## loss of one H atom from adsorbed CCHCHCCHO to the Rh(211) surface, leaving CCHCHCCO* and H*
harmonic transition-state theory on RPBE//rev-vdW-DF2 results
log10 of the forward rate constant in s⁻¹ at 200 °C: 4.0
log10 of the forward rate constant in s⁻¹ at 300 °C: 5.6
log10 of the forward rate constant in s⁻¹ at 400 °C: 6.8
log10 of the reverse rate constant in s⁻¹ at 300 °C, per site at unit coverages: 2.3

## the gas-phase dissociative electron attachment e⁻ + GaMe(dmae) → Ga(dmae) + CH3⁻, dmae: 2-dimethylaminoethoxo
r²SCAN-D4//ωB97X-D3(BJ) results
remark: not checked against measurements
thermochemical threshold E_th(0 K): 1.20 eV

## gas-phase reaction Ni(CH2CHCH2)2 + N2H4 → Ni(CH2CHCH2)(NH2NH) + CH3CHCH2
PW6B95-D3(BJ)//ωB97X-D3(BJ) results
remark: the same calculation in ωB97M-V missed its lab check on activation energies
enthalpy of activation at 298 K (singlet pathway, from separated reactants): 69.9 kJ/mol

## bare (110) face of molybdenum, dicarbonyl(methylcyclopentadienyl)(nitrosyl)molybdenum adsorbed on a full inhibitor layer of (dimethylamino)trimethylsilane (bound by SiMe3(NMe2) → SiC5H14N* + ½ H2; 2.0 per nm²), 1.54 nm² cell, gas at 10 Pa
transition-state theory on optB88-vdW//r²SCAN+rVV10 results
remark: not checked against measurements; it binds more strongly between the inhibitors; with estimated vibrations
common logarithm of the fraction of sites occupied by the intact molecule at equilibrium at 250 °C, disregarding reactions: -8.5

## a-InGaZnO4, O atom (bonded to 2 In, 1 Ga and 1 Zn; 3.44 Å from the defect) at interstitial H (charge +1; as a hydroxyl; nearest metals Zn at 2.4 Å, Ga at 2.5 Å, In at 2.8 Å, In at 2.9 Å and Zn at 2.9 Å)
r2SCAN meta-GGA results
remark: not checked against measurements; a learned potential made the glass; includes a lasting rearrangement of the glass; without the cell's charged background, about 0.2 eV higher per unit of positive charge; with the core hole its sign may differ
initial-state O 1s binding energy relative to the average for oxygen in the defect-free film: 0.43 eV
initial-state O 1s core-level binding energy shift relative to the same atom in the defect-free structure: 0.12 eV

## reactant complex of the gas-phase reaction Si(CH3)3(N(CH3)2) + Si(OH)(CH3)(OSiH3)2 → Si(CH3)(OSiH3)2(OSi(CH3)3) + HN(CH3)2, singlet; second reactant: a molecular model of a silanol beside a methyl; surface modeled: a low-k organosilicate
ωB97M-V//ωB97X-D3(BJ) results
remark: not checked against measurements
ΔH_298 with respect to the isolated reactants: -48.0 kJ/mol

## Ti (P63/mmc), B_i defect, most stable site, B next to 6 Ti, B taken from α-rhombohedral B
RPBE on rescaled r²SCAN geometries results
remark: the same calculation in r2SCAN missed its lab check on heats of solution
solution energy without ZPE correction: -0.33 eV

## Si, Ti_Si defect, charge -1, spin 1/2, about D2d symmetry, nucleus: Si with 3 Si at 2.33 to 2.34 Å and 1 Ti at 2.50 Å, 2.5 Å from the atom with the most spin, mean of 4 alike
DD-PBE0 on HSE06 geometries results
remark: sensitive to the k-mesh; the isotropic part lacks core polarization
²⁹Si a_iso: 25.7 MHz
²⁹Si anisotropic HFCC A_aniso (A∥ = A_iso + 2A_aniso): 1.28 MHz

## gas-phase reaction NiCl2(PMe3)2 → NiCl(PMe3)2 + Cl
a collision-limit estimate on r²SCAN-D4//PBE0-D3(BJ) results
remark: not checked against measurements; a ground state's spin is unsure
upper limit of log10 k∞ (k∞ in s⁻¹) at 200 °C: -19.4
upper limit of log10 k∞ (k∞ in s⁻¹) at 300 °C: -12.9
upper limit of log10 k∞ (k∞ in s⁻¹) at 400 °C: -8.3

## bare RuAl (110) substrate, surface Al atom (bonded to 6 Ru and 2 Al, and to F of the adsorbate; level with the adsorbate-free surface's top heavy atom; one of 2 alike) beside reacted F2 (split into 2 × F (on Al and Ru)), coverage 1.00 per nm²
PBEsol ΔSCF on r²SCAN+rVV10 geometries results
remark: its lab check passed, but had no case like this; its calibration, in a metal, may not carry over; other products may be lower
Al 2p3/2 binding energy (referenced to the Fermi level, calibrated to one measured line): 72.33 eV

## rutile TiO2 with 1 Ba for Ti and 1 O vacancy in 16 formula units, lowest arrangement found, stress-free, space group P1, the ideal rutile cell's axes a ≤ b
DFT (PBEsol) results
remark: not checked against measurements; the rutile cell is partly reconstructed; the rutile cell can't hold a distortion that may lower it
a-axis length: 4.589 Å
cell length b: 4.712 Å
cell parameter along the c axis: 2.969 Å
volume per formula unit: 32.09 Å³
maximum lattice angle deviation from 90°: 1.2 deg

## β-Si3N4(0001) with 6.0 F and 6.0 NH per nm², reaction Si* + F* + Hacac(g) → Si(acac)* + HF(g) at a top Si atom (originally bonded to 3 N and 1 F), 1.50 nm² cell
HSE06-D3(BJ)//r²SCAN+rVV10 results
remark: not checked against measurements
reaction energy of ligand uptake: 0.48 eV

## a-In–Ga–Zn–O with cation ratio In:Ga:Zn = 2:1:1, O atom (bonded to 3 Ga at 1.86 to 1.97 Å), defect-free, quenched sample 2
r2SCAN meta-GGA results
remark: such values missed their lab check; a learned potential made the glass
¹⁷O quadrupole coupling constant (C_Q): 4.89 MHz
asymmetry η_Q of the quadrupole coupling tensor: 0.78

## Ta (Im-3m), free-standing 3.98 nm thick (110) film, 17 atomic layers, 300 K, current along [1-1-1]
PBEsol + non-self-consistent spin-orbit coupling on rescaled r²SCAN geometries results
remark: not checked against measurements
ballistic conductance divided by width (G_b/W): 72.7 G₀/nm
ballistic conductance per unit area: 1.43 ×10¹⁵ S/m²
ballistic conductance per unit area normalised by its bulk value: 0.787
relative conductivity σ/σ_bulk (constant-τ approximation, same τ for both): 0.646

## hydroxylated monoclinic ZrO2(-111), with 4.5 bridging OH per nm², reaction O-H* + AlMe2Cl → O-AlMeCl* + CH4 (first ligand exchange), 1.33 nm² cell
RPBE//r²SCAN+rVV10 results
remark: r2SCAN+rVV10 missed its lab check on barriers; a lower path may exist
E_a (relative to the adsorbed state): 0.58 eV
ΔE‡ measured from the infinitely separated reactants: -0.37 eV
reverse barrier from the adsorbed products: 2.03 eV

## the reaction Ru(tmm)(CO)* → Ru(tmm)* + CO* on Ru(0001), tmm: trimethylenemethane
r²SCAN+rVV10//rev-vdW-DF2 results
remark: this method puts whole depositions too far uphill
reaction energy with each species adsorbed separately: 0.20 eV

## CrBa3N3 (P63/m), r2SCAN structure
r2SCAN meta-GGA results
remark: the structure isn't fully relaxed
a-axis ρ₀λ figure of merit in the constant-mean-free-path approximation: 1480 ×10⁻¹⁶ Ω m²
resistivity–mean free path product for transport along c, constant-λ approximation: 39.9 ×10⁻¹⁶ Ω m²
resistivity-mean free path product ρλ in the constant-λ approximation (from the orientationally averaged conductivity): 114 ×10⁻¹⁶ Ω m²

## cluster of 4 Al atoms on the bare MgO(100) surface, lowest form found, unreacted with the surface
HSE06+D3(BJ)//r²SCAN+rVV10 results
remark: the same calculation in r2SCAN+rVV10 missed its lab check
energy gain per atom on clustering of isolated adatoms (positive if clustering is favourable): 1.19 eV
average binding energy per atom of the supported cluster, free-atom reference (positive = bound): 2.70 eV
energy required to break up into separate 2- and 2-atom clusters on the surface: 2.13 eV

## N on S's site in free-standing monolayer MoS2 (2H) under 4% biaxial tension
HSE06 hybrid DFT results
remark: such sites, shapes and spins missed their lab check
total magnetic moment (spin only) in charge state -1: 0.0 Bohr magnetons
N–Mo bond length to the nearest neighbor (q = -1): 2.02 Å
Q_B(N) at q = -1: -1.18 e

## gas-phase ion-pair formation e⁻ + ScCl2(NEtMe) → ScCl(NEtMe)⁺ + Cl⁻ + e⁻
B2GP-PLYP-D3(BJ)//ωB97X-D3(BJ) results
remark: not checked against measurements
thermochemical threshold E_th(0 K): 7.57 eV

## gaseous Ir(C2H4)2Cp
ωB97M-V//PBE0-D3(BJ) results
ground-state spin multiplicity (2S+1): 1

## H2O/amorphous HfO2 adsorption system with a bare substrate, coverage 0.84 per nm², intact
rev-vdW-DF2//r²SCAN+rVV10 results
remark: not checked against measurements; one small patch, and a learned potential made the glass; at best metastable, as a reacted form is lower in r2SCAN+rVV10
adsorption energy (negative if bound): -1.58 eV

## reaction TiCpCl3* + H* → TiCl3* + CpH* on Al-terminated Al3Ti(110)
optB88-vdW//rev-vdW-DF2 results
remark: this method puts whole depositions too far uphill
reaction energy with each species adsorbed separately: -0.12 eV

## first intermediate in the aqueous cleavage of the Si-N bond of SiH(OH)2-NHSiH3 (a cluster model of silicon nitride) by F⁻, 3 further explicit waters, etchant at 1 mol/L, associative path; at this point: adduct
B3LYP-D4/C-PCM results
length of the Si–N bond to the leaving group: 1.754 Å
new Si–F bond length: 1.785 Å
∠(new bond, bond to LG): 87 deg